Computed values

When a (110)-oriented surface of Ir₄Rh intermetallic (I4/m) (4.3 Å thick film) is calculated with PBEsol, the vacuum work function is 5.20 eV.
When the (10-11) surface of Au3In3Sn (R-3) (13.1 Å film) is calculated with MVS, the vacuum work function is 4.30 eV.
When NaAlPb₂O₆ (sodium aluminum lead oxide) (R3) is calculated with PBEsol, the single-crystal elastic constant C44 is 61.82 GPa, the polycrystalline Poisson's ratio ν (Hill average) is 0.274, the polycrystalline P-wave velocity is 5.076 km/s, the polycrystalline transverse sound velocity is 2.835 km/s and the Debye temperature from elastic constants is 407.0 K.
When substitutional hafnium on the vanadium site (6-fold site) in V₇Ni₆ intermetallic (R3̄m) (1-in-28 replacement) is calculated with PBEsol, the electronic DOS in a window of about ±0.4 eV centered on the Fermi energy is 1.235 states/eV per atom.
When a neutral vacancy on the rubidium sublattice in Cs₂RbK₂CuSb₂ (R3̄m) (relative to the pure elements, supercell of 32 atoms) is calculated with PBEsol, the ΔE_f is 0.83 eV.
We ran HSE06 on Rh₅Ge₂Si(100) (Pbam) (5.4 Å thick film) and found that its electronic DOS in a window of about ±0.2 eV centered on the Fermi energy is 0.516 states/eV per atom.
We ran PBEsol on KNaCdPbS4 (C2) (remark: doubtful: it relaxed to a cell whose proportions differ from the given one's by over 8%) and found that its volume is 27.0 A^3/atom.
We ran PBEsol on CoNi2Cu2 (P-3m1) and found that its formation energy per atom is 0.02 eV/atom.
We ran MACE-MPA-0 (machine-learned potential) on a (100)-oriented surface of LaPd₅Ag₂ intermetallic (I4/mmm) (6.2 Å thick film) and found that its surface energy γ is 1.12 J m⁻².
When a neutral C interstitial in CaRhAl11 (P-1) (26-atom cell, from the pure elements) is calculated with PBEsol, the ΔE_f is 0.35 eV.
We ran r2SCAN+D3(BJ) on a neutral vacancy on the copper sublattice (site 3 of 6) in Ag₂Cu₃In intermetallic (P3m1) (48-atom supercell) and found that its electronic DOS in a window of about ±0.4 eV centered on the Fermi energy is 0.304 states/eV per atom.
We ran PBEsol on substitutional aluminum on the iron site in MnFe₂Co₂Ni₇ intermetallic (P4/mmm) (1-in-8 replacement) and found that its electronic DOS in a window of about ±0.4 eV centered on the Fermi energy is 0.971 states/eV per atom, its spin polarisation near the Fermi level is -20.05 %, its M_tot per cell is 59.06 μB and its maximum atom-resolved spin moment is 3.092 μB.
We ran r2SCAN on a (0001)-oriented surface of Pt₂AuAg₃ intermetallic (P3̄m1) (14.1 Å thick film) and found that its vacuum work function is 4.89 eV.
We ran HSE06 on a neutral Ge-on-Si antisite in HfGeSiN4 (I212121) (28-atom cell) and found that its theoretical largest E_g near the Fermi energy is 4.019 eV and its theoretical occupied-unoccupied gap is 4.019 eV.
When Li substituting for Ga in Mo2GaC MAX phase (P63/mmc) (1 in 8) is calculated with HSE06, the electronic DOS in a window of about ±0.4 eV centered on the Fermi energy is 0.396 states/eV per atom.
We ran rSCAN on a neutral vacancy on the thallium sublattice in Tl₂PdBr₄ (thallium palladium bromide) (P4/mmm) (28-atom supercell) and found that its theoretical occupied-unoccupied gap is 0.000 eV.
We ran r2SCAN on the (100) surface of TiMnSb (P4/nmm) (8.1 Å film) (remark: doubtful) and found that its vacuum work function is 4.14 eV.
When a (110)-oriented surface of Nb₈Au intermetallic (I4/mmm) (6.8 Å thick film) is calculated with LDA, the electronic DOS in a window of about ±0.2 eV centered on the Fermi energy is 1.325 states/eV per atom.
When lithium cyanide (Pnma) is calculated with LAK, the theoretical smallest valence-to-conduction band gap at the same k-point is 6.250 eV.
We ran PBEsol on Sr₃TiCr₂O₉ (strontium titanium chromium oxide) (P3m1) and found that its lattice constant a is 5.394 Å and its c is 6.610 Å.
When substitutional germanium on the silicon site in Y₄SiAsS₂ (P2/m) (1-in-4 replacement) is calculated with r2SCAN (remark: doubtful), the electronic DOS in a window of about ±0.4 eV centered on the Fermi energy is 0.214 states/eV per atom.
We ran HSE06 on substitutional hafnium on the tungsten site in sanmartinite (zinc tungsten oxide) (1-in-4 replacement) and found that its theoretical largest E_g near the Fermi energy is 4.373 eV and its theoretical occupied-unoccupied gap is 0.000 eV.
When neutral selenium on the cobalt site in MnCo₃Se₄ (manganese cobalt selenide) (P4̄3m) (relative to the pure elements, supercell of 32 atoms) is calculated with PET-OMat-S (machine-learned potential), the ΔE_f is 1.44 eV.
When substitutional lithium on the nickel site (site 3 of 3) in VPd₄Ni₃Ge₄ (vanadium palladium nickel germanide) (P4̄m2) (1-in-12 replacement) is calculated with r2SCAN, the lattice constant a is 3.608 Å, the c is 12.92 Å, the average distance from the dopant site to its 8 nearest neighbors is 2.491 Å and the ΔV/V (per-atom volumes) is 0.188 %.